When Cs2RbI3 (space group I4/mmm) (-1.5% uniaxial strain along [001]) is calculated with PBEsol, the lattice constant a is 5.346 Å, the lattice constant c is 22.25 Å, the density is 3.824 g/cm³, the mean distance to the nearest neighbour is 3.668 Å, the shortest distance from Rb to its first shell of neighbours is 3.623 Å and the longest distance from Rb to its first shell of neighbours is 3.780 Å. When RuCo2NiSi8 (space group C2/m) (-2% biaxial strain in the (100) plane) is calculated with r²SCAN, the lattice constant a is 12.99 Å, the lattice constant b is 3.711 Å, the lattice constant c is 6.506 Å, the density is 5.389 g/cm³, the mean distance to the nearest neighbour is 2.290 Å and the shortest distance from Co to its first shell of neighbours is 2.265 Å. We ran PBEsol on Sr3HfTi2O9 (space group P-3m1) (-1.5% biaxial strain in the (0001) plane) and found that its lattice constant a is 5.515 Å, its lattice constant c is 6.953 Å, its density is 6.176 g/cm³, its mean distance to the nearest neighbour is 2.103 Å, its shortest distance from Ti to its first shell of neighbours is 1.925 Å and its longest distance from Ti to its first shell of neighbours is 1.952 Å. We ran PBEsol on CrFeCuIn (space group P4mm, no. 99) (pressure: 2 GPa) (remark: not the ground state) and found that its lattice constant a is 3.105 Å, its lattice constant c is 5.735 Å, its density is 8.598 g/cm³, its mean distance to the nearest neighbour is 2.539 Å, its shortest distance from Cu to its first shell of neighbours is 2.510 Å and its longest distance from Cu to its first shell of neighbours is 3.105 Å.